compound; symmetry; system; method; remark; result
gaseous Ge(OH)(Me-amd); -; name: (N,N'-dimethylacetamidinato)(hydroxo)germanium; binary-encounter-Bethe (BEB) theory on G0W0 levels//ωB97X-D3(BJ); not checked against measurements; "Maxwell-averaged electron ionisation rate coefficient ⟨σv⟩ at Te = 2 eV 8.1e-16 m³/s; Maxwell-averaged electron ionisation rate coefficient ⟨σv⟩ at Te = 3 eV 5.4e-15 m³/s; Maxwell-averaged electron ionisation rate coefficient ⟨σv⟩ at Te = 5 eV 3.1e-14 m³/s; Maxwell-averaged electron ionisation rate coefficient ⟨σv⟩ at Te = 10 eV 1.5e-13 m³/s"
reaction of HF with In(OH)₂(H₂O)–AsH₂ (model compound for InAs) that cleaves the In–As linkage in aqueous solution; -; 4 further explicit waters, etchant at 1 mol/L, a path on which the metal first binds the new group; LC-ωPBE-D3(BJ)/SMD//B3LYP-D4; "this method missed its lab check; the change with temperature is unreliable; the metal has fewer neighbors than in many solids, so may react far more easily than its film; the metal may hold too few waters; ωB97M-V's barriers on metals are below measured ones"; log10 k (Eyring, per bond, k in s⁻¹, 80 °C, 1 M etchant) 0.0
reaction of H₃O⁺(aq) with the Sc₂O₃ model cluster ScCl₂(H₂O)-OSc(OH)₂(H₂O) that hydrolyzes the Sc–O bond; -; 3 further explicit waters, etchant at 1 mol/L, hydrolysis; LC-ωPBE-D3(BJ)/SMD//B3LYP-D4; "this method missed its lab check; the metal has fewer neighbors than in many solids, so may react far more easily than its film; the metal may hold too few waters; ωB97M-V's barriers on metals are below measured ones; forms with a further bridge, which can be much lower, were left out"; "overall free-energy barrier ΔG‡ (25 °C, largest climb from the reactants or any earlier minimum) 56.3 kJ mol⁻¹; log10 k (Eyring, per bond, k in s⁻¹, 25 °C, 1 M etchant) 2.9"
low-density a-InGaZnO₄ (5.53 g/cm³) with interstitial O; -; at a site where it rests at charge 0 as a peroxide ion, with O bonded to Ga at 1.87 Å, Zn at 1.95 Å, and O bonded to Zn at 1.96 Å, Zn at 2.19 Å, Fermi level at the conduction band minimum, against ½O2; DD-PBE0; "a learned potential made the glass; not checked against measurements, and a related check on crystals missed; a single hole may be bound too weakly; one site in one model"; energy of formation for charge state -1 -0.79 eV
monoclinic hafnium oxide; P2₁/c, monoclinic; F–Zr defect pair (F_O–Zr_Hf), charge -1, on the O site with 3 Hf at 2.04 to 2.14 Å, atom: Hf with 6 O at 2.03 to 2.22 Å and 1 F at 2.15 Å, 2.2 Å from the defect; DFT (r2SCAN); -; net Bader charge on Hf in the ground state 2.66 e
amorphous In-Ga-Zn oxide (In:Ga:Zn = 1:4:1); -; "O atom (bonded to 3 Ga; 3.69 Å from the defect) at an O vacancy (charge 0; the missing O was bonded to 2 Ga and 1 Zn; nearest metals Ga at 1.5 Å, Ga at 1.6 Å, Zn at 2.7 Å, Ga at 3.0 Å and Ga at 3.5 Å)"; DFT (r2SCAN); "such values missed their lab check; a learned potential made the glass"; "¹⁷O quadrupole coupling constant (C_Q) 5.38 MHz; EFG tensor asymmetry 0.17"
one adsorbed Pt atom on a (110)-oriented Cu substrate compressed by 3% along both in-plane directions; -; -; r2SCAN+rVV10; the adatom is metastable, as it's lower once it enters or rearranges the surface; adatom–surface-atom exchange energy -0.251 eV
monoclinic ZrO2; P21/c; interstitial C, net spin 1 μB at charge +1 and 0 μB at charge 0; DFT (r2SCAN); one charge is never the lowest (negative U); "mass-weighted atomic displacement between the relaxed +1 and 0 charge states 1.96 amu^½ Å; largest shift in atomic position between the relaxed +1 and 0 charge states 0.25 angstrom"
amorphous In-Ga-Zn oxide (In:Ga:Zn = 2:3:1); -; "O atom (neighbours Ga at 1.81 Å (which has 3 O), Ga at 1.88 Å (4 O), Ga at 2.07 Å (4 O); 1.85 Å from the defect) at an O vacancy holding one H (charge 0; as H on metal; the missing O was bonded to 1 In and 2 Ga; nearest metals Ga at 1.7 Å, In at 2.2 Å, Ga at 2.4 Å, Ga at 3.4 Å and Ga at 3.8 Å)"; LAK on r2SCAN geometries; "not checked against measurements; a learned potential made the glass; this form is never the stable one in HSE06"; "isotropic ¹⁷O hyperfine constant a_iso -62.1 MHz; smallest-magnitude ¹⁷O A-tensor principal component -48.9 MHz; principal value of A(¹⁷O) with the second-largest magnitude -49.6 MHz; ¹⁷O hyperfine principal value (largest in magnitude) -87.9 MHz"
Hf₂Si₂O₅N₂ (amorphous); -; one H2 molecule, at one cell's bottleneck, centred 1.77 Å from the nearest atom of the undisturbed glass, closest contact H to O 1.83 Å; PBE0-D3(BJ) on r2SCAN+rVV10 geometries; "not checked against measurements; a learned potential made the glass; bonds of the glass change; what the saddle joins is unconfirmed; the barrier is only a lower bound for its path"; "permeation energy barrier ΔE_perm (top of the easiest pathway through the glass, with the free gas as zero) 1.75 eV; overall diffusion barrier along the optimal minimum-energy path (MEP) through the glass, referenced to the lowest-energy site 1.75 eV"
[Cr(C₂H₆NO)(H₂O)₄]2+ (solvent: water); -; "octahedral, quartet, ligand bound by 1 alcohol O and 1 amine N; ligand, in any protonation state: ethanolamine"; ωB97M-V/SMD//B3LYP-D4 with no outer waters; -; "energy of the highest occupied molecular orbital -9.647 eV; LUMO level (possibly a diffuse orbital) 0.337 eV; solvation free energy (continuum model) -911.0 kJ mol⁻¹; dipole moment about the center of mass 9.18 D"
bare Au(111); -; ordered monolayer of the phosphonic acid C11H25O3P (R-PO(OH)2 → RPO3H* + ½ H2, R = undecyl), 3.92 molecules per nm², 2 per cell; r2SCAN+rVV10 on rev-vdW-DF2 geometries; "not checked against measurements; without the herringbone reconstruction"; "average reaction energy per adsorbate (uncoated surface and gas as reference, negative = favourable) -1.38 eV; work function of the bare surface 5.30 eV"
the reaction ZrCp2Cl2* → ZrCp2Cl* + Cl* on Al-terminated D023-ZrAl3(110); -; -; r2SCAN+rVV10//rev-vdW-DF2; "the same calculation in rev-vdW-DF2 missed its lab check; the barrier may be too low, as DFT didn't follow the whole path"; "forward barrier Ea,fwd, referenced to the adsorbed reactant 0.43 eV; Ea,app (from the gas-phase reactant) -0.61 eV"
AlI₃ on Al/Sc-terminated Al₃Sc(111) + 2.5 Me-amd/nm² precoverage; -; 2.03 nm² cell, Me-amd: N,N'-dimethylacetamidinate; r2SCAN+rVV10//rev-vdW-DF2; "the same calculation in rev-vdW-DF2 missed its lab check on clean surfaces; an adsorbed state may be short-lived; it may split as it lands"; adsorption energy, with more negative values meaning stronger binding -2.12 eV
amorphous In-Ga-Zn oxide (In:Ga:Zn = 3:2:1); -; Zn atom (bonded to 4 O at 1.87 to 2.03 Å), defect-free, quenched sample 5; LAK on r2SCAN geometries; "such values missed their lab check; a learned potential made the glass"; ⁶⁷Zn quadrupole coupling constant (C_Q) 22.3 MHz
HZO; Pc, monoclinic; W–H defect pair (W_Hf–Hᵢ), polar orthorhombic phase, Hf and Zr in alternate (001) planes, charge -2, C1 symmetry, local vibrational mode: the highest of 3, mainly a stretch of W-H; DFT (r2SCAN); -; "harmonic frequency shift on replacing the defect's hydrogen with deuterium -573.1 cm⁻¹; H/D wavenumber ratio in the harmonic approximation on deuteration of the defect 1.408"
4H-silicon carbide; P6₃mc, hexagonal; Si–F defect pair (Si_C–Fᵢ), in its lowest form at each charge; hybrid DFT (HSE06); not checked against measurements; "lowest principal value of the elastic dipole tensor for q = +1, EF = E_VBM (positive = expansive) 28.1 eV; elastic dipole P_mid (intermediate eigenvalue, positive for outward expansion of the crystal), charge +1, EF = VBM 30.6 eV; elastic dipole tensor, max. principal value (q = +1, EF at VBM, > 0 for expansion) 38.0 eV"
clean Si(111)-(2×2) adatom reconstruction; -; "reaction PH2C(CH3)3(g) → PHC(CH3)3* + H* (dissociative adsorption; PHC(CH3)3 goes to the Si rest atom and H to the Si adatom) at an adatom and the nearest rest atom (bare Si and bare Si), 1.54 nm² cell"; rev-vdW-DF2//r2SCAN+rVV10; "r2SCAN+rVV10 missed its lab check on barriers; the path was followed in a higher electronic state; the surface has already gained unpaired spins"; activation barrier from the adsorbed state 0.17 eV
a-SiO₂ (4.1 OH/nm²); -; "reaction O-Si(NCO)3* + H2O → O-Si(NCO)2(OH)* + HNCO (co-reactant's ligand exchange; following O-H* + Si(NCO)4 → O-Si(NCO)3* + HNCO; the grafted Si is bonded to one O of the surface), 1.45 nm² cell"; r2SCAN+rVV10; one patch of a glass that a learned potential made; "ZPE(TS) − ZPE(adsorbed reactants) -0.14 eV; ZPE contribution to the barrier height measured from the separated reactants -0.05 eV; vibrational zero-point contribution to the adsorption energy ΔE_ads in the pre-reaction complex 0.09 eV; ZPE(separated products) − ZPE(separated reactants) 0.03 eV"
Ru/o-ZrO₂/Ru stack in short circuit ((111)-oriented Pca2_1 film, (0001)-oriented metal); -; 6 cation planes thick, hcp Ru strained to fit the film, abrupt single-domain model, polarization counted from cubic fluorite, with 1/2 F added for each outermost cation at its top interface; PBEsol on r2SCAN+rVV10 geometries; "not checked against measurements; rough, as the potential in the film isn't linear; such voltages were far off in lab checks, mostly with the wrong sign"; V_built-in (top-electrode minus bottom-electrode electron barrier, zero electric displacement) -0.01 V
gallium nitride; -; Li–Zn defect pair (Li_Ga–Zn_Ga), net spin 1 μB at charge -2 and 0 μB at charge -3; DFT (r2SCAN); "the pair isn't bound at some charges; such barriers missed their lab check, and real ones can be far lower"; "classical barrier for electron capture at charge state -2 (configuration-coordinate diagram) 0.03 eV; activation barrier for capture of an electron at charge -2, Marcus model 0.05 eV"
hydroxylated rutile SnO2(110), with 4.7 terminal OH and 4.7 bridging OH per nm²; -; ordered monolayer of the aminosilane C12H29NSi (O-H* + R-SiMe2(NMe2) → O-SiMe2R* + HNMe2, R = octyl); optB88-vdW on rev-vdW-DF2 geometries; "this kind of calculation missed its lab check; sensitive to the slab's thickness"; preferred areal density based on per-molecule energy (2.33 versus 3.11) 2.33 molecules/nm²
interstitial Si near the interface of Si4O5N2 on Si(001); -; 1.6 Å into the Si from interface 1, bonded to 1 N + 1 O + 1 Si at charge +2, bonded to 2 Si at charge -1; TASK; "one site in one model; shallow levels aren't counted; the defect moves or rebonds away from this site"; q for all EF within the Si band gap 0.00 e
reaction CoCp(CO)2* → Co(cyclo[CCHCHCHCH])(CO)2* + H* on Co/Si-terminated CoSi(100) precovered with 1.9 (Cp) per nm²; -; 1.56 nm² cell; RPBE//rev-vdW-DF2; an adsorbed state may be short-lived; forward barrier Ea,fwd, referenced to the adsorbed reactant 0.47 eV